Computed values

Formula & Case & Method & Remark & Energy of the transition state relative to the neutral dangling bond alone and HF in the gas [eV] \\
\hline
SiO$_{2}$/Si$_{0.5}$Ge$_{0.5}$(001) strained to Si & Si dangling bond (backed by two Si and one Ge, a model of the Pb1 centre) near the interface, 1.0 Å into the Si0.5Ge0.5 from interface 1, total charge 0, reaction: Si• + HF → Si-F + H & RPBE & one path at one site in one model; a route with other bond changes is lower; the released atom ends up bonded, not free; not checked against measurements & 1.92 \\